Computed values

Compound	Symmetry	Functional	Magnetic moment [μB per atom]
Chevrel-phase lanthanum molybdenum sulfide	-	r²SCAN	0.00
Ni3Ge	I4/mmm	GGA-PBE	0.00
Au2 Ga1 Mg1	P6$_{3}$/mmc, #194	GGA-PBE	0.00
LuOBr (lutetium oxybromide)	Pmmn, #59	r²SCAN+D4	0.00